cubic perovskite BaPaO3 / DFT-r2SCAN / formation energy from the elements: -3.45 eV/atom
germanium(II) sulfide [Pca21, No. 29] / r2SCAN+D4 / calculated ΔE (lowest direct gap − fundamental gap, free-standing 1L): 0.00 eV / single-layer E_vac − E_VBM (E_vac − EF for a metal): 5.17 eV / vacuum level difference across the freestanding monolayer: 0.00 eV / calculated bandgap difference ΔEg (isolated layer minus bulk crystal): 1.00 eV / areal magnetization of an isolated monolayer: 0 μB per nm²
BCl2(OCH2CF3) (temp. 150°C) / B3LYP-D3(BJ) energies with OrbMol vibrations in transition-state theory / log10 of the oxide selectivity: -6.49
Yb3Si5 [P-62m, No. 189] / r2SCAN+rVV10 / density: 7.11 g/cm^3 / signed distance to the hull of all other phases (positive above): 8 meV per atom / E_coh per atom: 4.48 eV/atom / total DOS at the Fermi energy: 0.84 per eV per atom
CuCdI3 [R-3m] / optB86b-vdW / density: 5.79 g/cm^3
CsCaBi [P4/nmm, No. 129] / r2SCAN+rVV10 / density: 4.76 g/cm^3 / signed distance to the hull of all other phases (positive above): -99 meV per atom / E_coh per atom: 2.77 eV/atom
Er2Rh3Ge [R-3m] / DFT-r2SCAN / volume: 17.3 A^3/atom
BaAu2 [P6/mmm, No. 191], (10-12) surface / DFT-PBE / WF: 2.48 eV
Cd4Zn [P-3m1, No. 164] / r2SCAN+rVV10 / volume: 19.9 A^3/atom
Al Σ5(310) STGB with Co–Y co-segregation / VASP (PBEsol) / specific grain-boundary energy: -0.726 J/m2 / energy change on solute segregation: -1.03 eV per solute / expansion normal to the grain boundary: 1.34 Å
Hf2WB6 [R-3m] / DFT-r2SCAN / formation energy from the elements: -0.75 eV/atom
tribarium silicate [I4/mcm, No. 140] / DFT-r2SCAN / density: 5.75 g/cm^3 / signed distance to the hull of all other phases (positive above): -5 meV per atom / E_coh per atom: 5.93 eV/atom
Ac2Pt [R-3m, No. 166] / DFT-r2SCAN / formation energy from the elements: -0.90 eV/atom
Cs3Li2Y5O10 [R3m, No. 160] / DFT-r2SCAN / density: 5.15 g/cm^3 / signed distance to the hull of all other phases (positive above): 46 meV per atom / E_coh per atom: 5.67 eV/atom
Ca2Tl3Bi3 [Pmmm], (001) surface / r2SCAN+rVV10 / specific surface energy: 0.51 J/m2
Ba2NbO4 [I4/mmm, No. 139], no spin / r2SCAN+rVV10 / formation energy from the elements: -3.09 eV/atom